Simulation summary

| Compound | Space group | Functional | Result |
|---|---|---|---|
| Ta6MnSn2 | P-62m | DFT-r2SCAN | spectral reflectance R(λ) at 450 nm 51 %; spectral reflectance R(λ) at 550 nm 53 %; spectral reflectance R(λ) at 633 nm 54 %; spectral reflectance R(λ) at 650 nm 54 % |
| Ca3PdAg3 | C2/m | DFT-r2SCAN | electric field gradient Vzz at Pd -5.64 ×10²¹ V/m²; EFG asymmetry parameter η at the Pd site 0.56; abs(CQ) for Pd 89.9 MHz; max. NQR freq. (Pd) 25.6 MHz |
| Ce2HS2F | P-6m2 | DFT-r2SCAN | magnetic moment per atom 0.33 μB per atom |
| CrP3O9 | P21/c | r2SCAN+U | ⟨μ_spin(Cr)⟩ including induced moments 3 μ_B |
| Sc6Bi3Sb2Te | C2/m | r2SCAN+rVV10 | interband contribution to ε2 at 3 eV 14; interband contribution to ε2 at 5 eV 7.8 |
| Sn3GeTe4 | P4/mmm | r2SCAN+rVV10 | normalized first moment of the occupied Ge 4p projected density of states about EF -3.95 eV; Te 5s PDOS per atom integrated over occupied states 1.8; normalized first moment of the occupied Te 5s projected density of states about EF -11.86 eV; Te 5p PDOS per atom integrated over occupied states 4.3; normalized first moment of the occupied Te 5p projected density of states about EF -3.40 eV |
| Ca2MnRuO6 | P2_1/m | r2SCAN+U | nearest-neighbour Mn–O distance 1.94 Å; nearest-neighbour Ru–O distance 1.94 Å; nearest-neighbour Ca–O distance 2.30 Å |
| YZr3N4 | Cmmm | DFT-r2SCAN | elastic stiffness constant C11 440 GPa; elastic stiffness constant C12 110 GPa; elastic stiffness constant C13 167 GPa; elastic stiffness constant C22 499 GPa; elastic stiffness constant C23 108 GPa; elastic stiffness constant C33 439 GPa |